Computed values

Al2PdLa2 (space group C2/m), Ni_Al (4-fold site), 1 in 12 by DFT-r2SCAN => lattice constant a 10.94 Å, unit cell dimension b 4.725 Å, lattice constant c 10.38 Å, average distance from the impurity site to the 4 nearest atoms 2.751 Å, change in average atomic volume -0.144 %
Nb3Ir (space group Pm-3n), Lu substituting for Nb, 1 in 24 by DFT-r2SCAN => lattice constant a 5.164 Å, average distance from the impurity site to the 14 nearest atoms 3.033 Å, change in average atomic volume 0.811 %
AlAu2Y3Mg3 (space group P31m), Pb_Mg, 1 in 9 by DFT-r2SCAN (remark: doubtful: the k-mesh, or the interpolation on it, may be too coarse) => lattice constant a 7.860 Å, lattice constant c 3.872 Å
RhTe6I3 (space group R-3c) by r²SCAN+rVV10 => lattice constant a 15.48 Å, lattice constant c 9.999 Å
BiCa8Sb5 (space group I-4) by DFT-r2SCAN => lattice constant a 9.512 Å, lattice constant c 9.477 Å
tetragonal silicon(IV) sulfide (space group I-42d), Mn_Si, 1 in 8 by DFT-r2SCAN => lattice constant a 5.552 Å, lattice constant c 8.711 Å, average distance from the impurity site to the 4 nearest atoms 2.216 Å, change in average atomic volume 0.423 %
Cu5Sc (space group P6/mmm), Pd_Cu (6-fold site), 6.67% Pd by DFT-r2SCAN => lattice constant a 4.839 Å, lattice constant c 4.108 Å, average distance from the impurity site to the 6 nearest atoms 2.539 Å, change in average atomic volume 1.555 %
W4VTa3 (space group P4/mmm) by DFT-r2SCAN => lattice constant a 3.193 Å, lattice constant c 12.73 Å, mass per unit volume 17.00 g/cc, mean nearest-neighbour distance 2.749 Å, minimum nearest-neighbour distance 2.703 Å
ZnIrMg (space group Imma), Au_Ir, 12.5% Au by DFT-r2SCAN => lattice constant a 4.931 Å, unit cell dimension b 5.530 Å, lattice constant c 6.964 Å, average distance from the impurity site to the 12 nearest atoms 2.836 Å, change in average atomic volume 1.200 %
GaLa5Se4 (space group I4/m) by DFT-PBEsol => lattice constant a 9.599 Å, lattice constant c 6.040 Å, mass per unit volume 6.445 g/cc, mean nearest-neighbour distance 3.020 Å, average bond length from La to its 6 closest atoms 3.030 Å
Pd2Zr (space group I4/mmm) by DFT-r2SCAN => lattice constant a 3.445 Å, lattice constant c 8.683 Å; vs observed: a = 3.4 Å (tI6)
fergusonite lanthanum orthoniobate, Ag_Nb, 1 in 4 by DFT-HSE06 => lattice constant a 7.155 Å, unit cell dimension b 11.38 Å, lattice constant c 5.127 Å, average distance from the impurity site to the 4 nearest atoms 1.975 Å, change in average atomic volume -1.626 %
ZnPt2Rh (space group R-3m) by DFT-r2SCAN => lattice constant a 2.775 Å, lattice constant c 26.11 Å, mass per unit volume 15.97 g/cc, mean nearest-neighbour distance 2.669 Å, minimum nearest-neighbour distance 2.635 Å
defect chalcopyrite HgGa2S4 (space group I-4) by DFT-r2SCAN => lattice constant a 5.588 Å, lattice constant c 10.26 Å; vs observed: a = 5.507, c = 10.23 Å (defect chalcopyrite, 298 K)
bridgmanite (magnesium metasilicate) (space group Pnma), Cd_Mg, 1 in 8 by DFT-r2SCAN => lattice constant a 4.956 Å, unit cell dimension b 6.940 Å, lattice constant c 4.820 Å, average distance from the impurity site to the 8 nearest atoms 2.311 Å, change in average atomic volume 2.017 %
Ga6AlP7 (space group R3m), As substituting for P (site 3 of 7), 1 in 21 by DFT-r2SCAN => lattice constant a 3.865 Å, lattice constant c 66.26 Å, average distance from the impurity site to the 4 nearest atoms 2.426 Å, change in average atomic volume 0.544 %